Calculated properties

With MACE-MPA-0 (machine-learned potential), we obtain for tetragonal ordered In<sub>0.8</sub>Ga<sub>0.2</sub>N [I4/m, No. 87] (uniaxial strain ε = +0.8% along [100]) a strain-induced change in total energy of 0.489 meV/atom and a uniaxial stress σ (positive in tension) of 1.571 GPa.